DFT results

According to LAK on r2SCAN geometries, a Zn atom (bonded to 4 O; 3.95 Å from the defect) at an O vacancy (charge 0; the missing O was bonded to 2 In, 1 Ga and 1 Zn; nearest metals Ga at 1.5 Å, Zn at 1.8 Å, In at 2.0 Å, In at 2.5 Å and Zn at 3.3 Å) in amorphous InGaZnO₄ cooled from the melt at 3 K/ps (remark: such values missed their lab check; a learned potential made the glass) has a nuclear quadrupole coupling constant C_Q of ⁶⁷Zn of -17.0 MHz.
According to r²SCAN, a Zn atom (bonded to 4 O; 3.65 Å from the defect) at interstitial H (charge -1; as H on metal; nearest metals In at 1.8 Å, Ga at 2.0 Å, Ga at 2.6 Å, Zn at 2.8 Å and In at 3.4 Å) in amorphous mixed oxide of indium, gallium and zinc in the atomic proportions 5:1:3 (remark: such values missed their lab check; a learned potential made the glass; usually not the lowest form at this charge) has a nuclear quadrupole coupling constant C_Q of ⁶⁷Zn of 29.0 MHz and a ηQ of 0.85.
At the LAK on r2SCAN geometries level, a Zn atom (bonded to 4 O at 1.97 to 2.17 Å) in amorphous mixed oxide of indium, gallium and zinc in the atomic proportions 1:3:6 (pristine, quenched model 2) (remark: such values missed their lab check; a learned potential made the glass) shows a nuclear quadrupole coupling constant C_Q of ⁶⁷Zn of -25.4 MHz.
At the HSE06 on r2SCAN geometries level, a Zn atom (bonded to 5 O; to 4 O without the defect; 3.47 Å from the defect) at interstitial H (charge -1; as a hydroxyl; nearest metals Ga at 2.3 Å, Zn at 2.4 Å, Ga at 2.7 Å, Ga at 2.8 Å and Zn at 2.9 Å) in amorphous Ga-Zn-O with Ga:Zn = 1:2 (remark: such values missed their lab check; a learned potential made the glass; metals trap two of the electrons, and in HSE06 such forms are almost never as stable as charge +1) shows a nuclear quadrupole coupling constant C_Q of ⁶⁷Zn of -17.6 MHz.
At the LAK on r2SCAN geometries level, a Zn atom (bonded to 4 O at 1.94 to 2.07 Å) in amorphous In-Zn-O with In:Zn = 1:3 (pristine, quenched model 3) (remark: such values missed their lab check; a learned potential made the glass; the sign means little, as η is near 1) shows a nuclear quadrupole coupling constant C_Q of ⁶⁷Zn of -21.6 MHz.